the reaction Rh(CH2CHCH2)3* → Rh(CH2CHCH2)2* + CH2CHCH2* on Rh(111) precovered with 3.8 NH per nm², 1.57 nm² cell / r2SCAN+rVV10//rev-vdW-DF2 (remark: the same calculation in rev-vdW-DF2 missed its lab check on clean surfaces' barriers; the clean surface was searched harder than the layer; only an estimate, as no saddle converged; the slab's lower magnetic state isn't used; it binds differently on the clean surface; the clean surface's value is doubtful) / energy of the transition state less that on the clean surface, both relative to the gas: 0.32 eV
reaction Mo(PhEt)2* + O* → Mo(PhEt)* + cyclo[C(CH2CH3)(O)CHCHCHCHCH]* on Mo(110) precovered with 4.6 O per nm², 1.75 nm² cell, PhEt: ethylbenzene / rev-vdW-DF2 (remark: this method missed its lab check on clean surfaces' barriers; the clean surface's value is doubtful; only an estimate, as no saddle converged; the clean surface's cell may differ in width; it binds differently on the clean surface) / energy of the transition state less that on the clean surface, both relative to the gas: 0.35 eV